Simulation summary

Calculations on the gas-phase dissociative electron attachment e⁻ + NbCl5(NMe3) → NbCl4(NMe3)⁻ + Cl with B2GP-PLYP-D3(BJ)//ωB97X-D3(BJ) (remark: not checked against measurements) yield a thermodynamic threshold energy at 0 K of 0.73 eV. Calculations on O on N's site next to Zn on Al's site in wurtzite AlN (P63mc) (charge +1, spin 1/2, about Cs symmetry, nucleus: N with 4 Al at 1.89 Å, 2.95 Å from the atom with the most spin, mean of 2 alike) with HSE06 yield a ¹⁴N isotropic hyperfine coupling constant of 1.91 MHz, a ¹⁴N anisotropic hyperfine constant b (A∥ = a + 2b) of 2.48 MHz, a CQ(¹⁴N) of 0.33 MHz, an EFG asymmetry parameter η of 0.16, an atomic spin population (Voronoi partitioning) of 0.044 electrons and a PAW-sphere s spin population of the atom of 0.001 electrons. Calculations on the product complex of the gas-phase protolysis MoCp2Cl2 + HI → MoCp2ClI + HCl (multiplicity: singlet) with ωB97X-D3(BJ) yield a Mo-Cl internuclear distance for the bond broken in going from reactants to products of 4.33 angstrom, a Mo-Cl Mayer bond order (bond broken by the reaction) of 0.03, a H-I internuclear distance for the bond broken in going from reactants to products of 2.45 angstrom, a H-I Mayer bond order (bond broken by the reaction) of 0.13, a Mo–I distance (bond formed in the reaction) of 2.76 angstrom and a MBO(Mo–I) for the bond formed during the reaction of 0.90. Calculations on a C atom (in C3H7O2V; bonded to H, O and 2 C) of the adsorbed product of the step O-H* + O-VO(OiPr)2* → (O)2VO(OiPr)* + iPrOH (earlier: VO(OiPr)3 binds at O-H and loses OiPr as iPrOH) on amorphous SiO2 with 4.1 OH per nm² (coverage 0.69 per nm²) with HSE06 ΔSCF on r2SCAN+rVV10 geometries (remark: its lab check passed, but had no case like this; one small patch, and a learned potential made the glass; the surface is metastable, as it has a lower form; the product may have lower forms) yield a C 1s core ionization energy (relative to the vacuum level of the surface with no adsorbate, calibrated using one experimental peak) of 292.59 eV. Calculations on the etch step Cl2(g) → Cl (held as an anion, near the surface but with no covalent bond to it) + Cl (on its neighbour Si), with the surface's Si-Si parted (the first reaction of Cl2 near the Si-Si back bond of (*Si)2(*SiH)SiCl) on silicon (100)-(2×1) with a single hydrogen on each dimer atom (simulation cell with a 1.18 nm² cross-section parallel to the surface) with r2SCAN+rVV10 (remark: not checked against measurements; a structure isn't fully relaxed) yield an adsorption energy of the reactant in the initial state, negative when bound of -0.26 eV and an energy of reaction, separated reactants to product of -0.49 eV. With rev-vdW-DF2, we obtain for Ni(CH2CHCH2)Cp adsorbed on Si-terminated NiSi2(111) precovered with 15.6 Si per nm² (1.15 nm² of surface per periodic cell) a q_ads (Bader) of -0.61 e, a work-function difference between the surface with and without the adsorbate of -0.50 eV and a highest harmonic vibrational frequency of the adsorbate of 3157 cm⁻¹. Calculations on the point defect Ag_i in galena (PbS) (Fm-3m) with r2SCAN+rVV10 yield a QTAIM charge of the Ag atom with the defect in the +1 charge state of 0.32 e. Calculations on thermal ALD of ZrSi2 onto the Si-terminated ZrSi2(021) substrate (c < a < b axis convention) with a ZrI4 → SiHCl3 → H2 cycle (doses: 10 Pa for 2 s then 100 Pa for 10 s then 100 Pa for 10 s, with 5 s purges) with a mean-field microkinetic model on r2SCAN+rVV10//rev-vdW-DF2 (worse than guessing on published processes) (remark: this model missed its lab check; some by-products' volatility is assumed; saturation is unsure, as dense layers rebuild the surface; no growth of ZrSi2; that may be false, as this functional puts deposition too far uphill) yield a net Si GPC at 100 °C of 0.00 atoms/nm², a net Zr GPC at 100 °C of 0.00 atoms/nm², a net Si GPC at 400 °C of -0.071 atoms/nm² and a net Zr GPC at 400 °C of -0.036 atoms/nm². Calculations on the protonolysis reaction MoO2BrF(g) + HF(g) → MoO2F2(g) + HBr(g) with CCSD(T)//ωB97X-D3(BJ) (remark: the same calculation in ωB97M-V missed its lab check on activation energies; its basis overbinds saddles with such heavy atoms, so the barrier is probably too low) yield an enthalpic barrier at 298 K from infinitely separated reactants along the singlet reaction path of 45.7 kJ/mol. With a mean-field microkinetic model on rev-vdW-DF2 (worse than guessing on published processes), we obtain for thermal ALD of TiN on N/Ti-terminated TiN(100) from Ti(N(CH3)2)3Cp, then (CH3)2NNH2 (doses: 10 Pa for 2 s then 100 Pa for 10 s, with 5 s purges) (remark: this model missed its lab check; the model lacks some of a nitride's states, so a lack of growth may be false; growth from the precursor alone may be false; the model has no sink for the precursor's carbon, so any that stays limits growth; no sign that the precursor is stable; the precursor may go on decomposing, so the real window may end far lower; the film may be impure) an upper edge of the ALD window within the scanned range of 50 to 400 °C of 375 °C. With optB88-vdW//rev-vdW-DF2, we obtain for dissociation of adsorbed AlI3 into AlI2* and I* on the Al/Ir-terminated (110) surface of IrAl at an I precoverage of 4.9 nm⁻² (1.02 nm² of surface per periodic cell) (remark: the same calculation in rev-vdW-DF2 missed its lab check on clean surfaces' barriers) a forward activation barrier from the adsorbed reactant of 0.48 eV and a transition-state destabilization relative to the clean surface, both energies referenced to the gas (positive = less stable) of 2.61 eV. Calculations on the aqueous conversion of [Ba(C2H5O7P2)(H2O)6]⁻ (tricapped trigonal prismatic, singlet, ligand bound by 3 phosphoryl O, protonated at alcohol O and phosphoryl O) to [Ba(C2H5O7P2)(H2O)6]⁻ (dodecahedral, singlet, ligand bound by 2 phosphoryl O, protonated at alcohol O and phosphoryl O) (ligand, in any protonation state: 1-hydroxyethane-1,1-diphosphonate) with ωB97M-V/SMD//B3LYP-D4 with 12 explicit outer waters and a learned potential's vibrations (remark: not checked against measurements; unsure by about 10 kJ/mol) yield a ΔG⦵ at 25 °C of 7.0 kJ/mol.